Computed values

When an O atom (bonded to 1 In, 1 Ga and 2 Zn; 3.43 Å from the defect) at interstitial H (charge +1; as a hydroxyl; nearest metals Ga at 2.4 Å, Zn at 2.4 Å, Zn at 2.7 Å, In at 3.0 Å and In at 3.2 Å) in a-InGaZnO (In:Ga:Zn = 3:1:1) is calculated with DFT-r2SCAN (remark: not checked against measurements; a learned potential made the glass; without the cell's charged background, about 0.2 eV higher per unit of positive charge; with the core hole its sign may differ), the O 1s XPS binding energy shift (initial-state approximation) referenced to the mean of all O sites in the defect-free film is 0.30 eV and the initial-state O 1s core-level binding energy shift relative to the same atom in the defect-free structure is 0.09 eV.

When a freestanding GaN thin film with (10-10) orientation and 6 cation layers derived from the wurtzite structure (P63mc) (1 In_Ga in a bare 2×1 cell of 33 Å², dopants in the first cation layer) is calculated with LDA on r²SCAN+rVV10 geometries (remark: the same calculation in r2SCAN+rVV10 missed its lab check), the In segregation energy relative to the film centre, negative when favourable is -0.178 eV per In.

When Hf(NMe2)4 adsorbed on bare diamond(100), with symmetric dimers (2×1) (coverage 0.99 per nm², reacted: split into HfC8H23N4 (on C) and H (on C), 1 C-H bond opened) is calculated with HSE06-D3//r²SCAN+rVV10 (remark: the same calculation in r2SCAN+rVV10 missed its lab check; other products may be lower), the adsorption energy with surface reaction, referenced to the gas-phase molecule (exothermic negative) is -6.66 eV.

When an extra W atom in porous OSG (SiCOH) with CH3:Si = 2:3 (charge 0 e, most stable site in each amorphous cell, cell-averaged) is calculated with HSE06 on r²SCAN geometries (remark: not checked against measurements; the glass is a bond-switching model), the dissolution energy with respect to a free W atom is -2.31 eV.

When Ir on the Y site in YAG (YAG) is calculated with DFT-HSE06, the closest iridium–oxygen distance, charge state +3 is 2.07 Å, the iridium displacement from the lattice site in the +3 charge state is 0.01 Å, the closest iridium–oxygen distance, charge state +2 is 2.13 Å, the iridium displacement from the lattice site in the +2 charge state is 0.01 Å, the closest iridium–oxygen distance, charge state +1 is 2.02 Å and the iridium displacement from the lattice site in the +1 charge state is 0.49 Å.

When a Ga atom (bonded to 5 O at 1.86 to 2.21 Å) in a-InGaZnO (In:Ga:Zn = 3:2:1) (quenched structure 3, no defects) is calculated with r²SCAN with semicore states (remark: such values missed their lab check; a learned potential made the glass), the ⁷¹Ga quadrupolar coupling constant C_Q is 18.9 MHz.

When solid Li4Na4(OtBu)8 (molecular crystal, space group P21, 4 formula units per primitive cell) is calculated with rev-vdW-DF2, the mean Li–O bond distance is 1.885 Å, the mean Na–O bond distance is 2.422 Å, the mean Li–Li distance across the bridging ligands is 2.441 Å, the mean bridged Li-Na distance is 2.784 Å, the mean Na–Na distance across the bridging ligands is 3.262 Å and the shortest intermolecular hydrogen–hydrogen contact distance is 2.14 Å.

When Sr/Ta co-doped tetragonal HfO2 (P42/nmc) with 6.25% Sr and 12.5% Ta on the cation sites (zero external stress, random alloy modelled by one Hf26Ta4Sr2O64 SQS) is calculated with r²SCAN+rVV10 (remark: not checked against measurements; the tetragonal cell is distorted, and is tetragonal only on average), the K_VRH is 231 GPa and the isotropic aggregate shear modulus, (GV + GR)/2 is 82 GPa.

We ran LAK on r²SCAN geometries on a Zn atom (neighbours O at 1.92, 1.97, 1.97 and 2.04 Å; nearest metal Zn at 2.67 Å; 3.81 Å from the defect) at interstitial H (charge +1; as a hydroxyl; nearest metals Ga at 2.4 Å, In at 2.6 Å, Zn at 2.9 Å, In at 3.1 Å and In at 3.2 Å) in a-InGaZnO (In:Ga:Zn = 5:1:6) (remark: such values missed their lab check; a learned potential made the glass) and found that its C_Q(⁶⁷Zn) is 22.8 MHz and its ηQ is 0.70.

We ran DFT-r2SCAN on the Ca–F complex (Ca_Ga–F_O) in β-gallium(III) oxide (space group C2/m) (lowest-energy configuration for each charge state) (remark: not checked against measurements) and found that its relaxation volume in charge state 0 is 12.6 Å³, its slope of the defect formation energy versus biaxial strain in the (001) plane (tensile positive) for charge state 0 is -224 meV/% and its formation energy change per unit tensile strain under [100] uniaxial stress, defect charge 0 is -50 meV/%.

When the reaction Rh(cod)(Cp)* → Rh(cod)* + (Cp)* on Rh(211) precovered with 11.2 H per nm² (1.78 nm² cell, cod: 1,5-cyclooctadiene) is calculated with harmonic transition-state theory on rev-vdW-DF2 (remark: this method missed its lab check on clean surfaces' barriers; the barrier may be too high, as the path starts above the reactants' lowest state; may be too fast, as any rise to the separated fragments isn't counted), the log10 of the reactive uptake coefficient at 300 °C, excluding site blocking by the layer is 0.0.

When Y_Hf in the TiN(001)/m-HfO2(010)/TiN(001) stack with 7.5 excess O per nm² (in m-HfO2, 3.1 Å from the outermost atomic plane of the electrode at interface 1, coordinated by 7 O, 9.4×10¹³ cm⁻²) is calculated with LAK (remark: one site in one model), the number of electrons the electrode gains from the defect, from Bader analysis is -0.32 and the yttrium Bader charge is 2.25 e.

When an In atom (bonded to 6 O at 2.09 to 2.41 Å) in amorphous indium zinc oxide with an atomic In:Zn ratio of 1:2 (quenched structure 4, no defects) is calculated with LAK on r²SCAN geometries (remark: such values missed their lab check, which had only other elements; a learned potential made the glass), the C_Q(¹¹⁵In) is 329 MHz.

When an O atom (bonded to 2 In, 1 Ga and 1 Zn; 3.87 Å from the defect) at interstitial H (charge -1; as H on metal; nearest metals Ga at 1.6 Å, Zn at 2.1 Å, In at 2.8 Å, Zn at 3.0 Å and Zn at 3.2 Å) in a-InGaZnO (In:Ga:Zn = 1:2:1) is calculated with DFT-r2SCAN (remark: such values missed their lab check; a learned potential made the glass; usually not the lowest form at this charge), the oxygen-17 quadrupolar coupling C_Q is 0.82 MHz and the ηQ is 0.83.

When an O atom (bonded to 1 In, 1 Ga and 2 Zn at 1.84 to 2.26 Å) in a-InGaZnO (In:Ga:Zn = 1:1:2) (quenched structure 8, no defects) is calculated with r²SCAN with semicore states (remark: such values missed their lab check; a learned potential made the glass), the oxygen-17 quadrupolar coupling C_Q is -1.64 MHz.

We ran DD-PBE0 on r²SCAN geometries on interstitial Ni in amorphous LaAlO3 (defect charge +1, EF at mid-gap, mean over cells (lowest-energy site in each)) (remark: not checked against measurements; a learned potential made the glass) and found that its dissolution energy with respect to a free Ni atom is -2.98 eV.